Simulation summary

Zn at the Rh/TiN coincidence phase boundary with (111) planes facing each other and Ti-terminated TiN, areal solute density 1/1.00 nm⁻², commensurate 16:13 surface cells, θ = 13.9°, ε(TiN) = -0.4%, -0.4% by RPBE (remark: the same calculation in r2SCAN missed its lab check; an idealized interface, with no sites tried inside the TiN; the conductor would break within itself first) => Rice-Wang change in cleavage work per impurity atom (negative when embrittling), impurity left on the TiN side of the cleaved interface 0.22 eV
monovacancy on the (110) surface of bcc molybdenum, bigger slab supercell, 126 atomic sites, without reconstruction by GGA-PBEsol (remark: the same calculation in r2SCAN missed its lab check on pure metals' adatoms) => migration barrier along [001] 1.21 eV, hopping barrier across [001] 1.21 eV
(Mg, Zr)-codoped wurtzite AlN (25% and 25% of cation sites, respectively) with the dopants ordered into continuous columns parallel to c, monodomain state, Al₂₄Mg₁₂Zr₁₂N₄₈ cell at its equilibrium lattice parameters by r²SCAN+rVV10 (remark: not checked against measurements) => e33 2.81 C/m², e31 -0.81 C/m², e15 -0.23 C/m², e31,f piezoelectric coefficient of a substrate-clamped film -2.42 C/m²
polar orthorhombic (Pca21) Hf0.5Zr0.5O2 with Gd on 6.25% of the cation sites and compensating vacancies on 1.56% of the O sites, (111) film at -1% biaxial strain, one quasi-random Hf15Zr15Gd2O63 cell, uniform polarization reversal through the tetragonal structure by HSE06 on r²SCAN+rVV10 geometries (remark: not checked against measurements; the tetragonal structure is distorted) => switching barrier E_b 48.4 meV per formula unit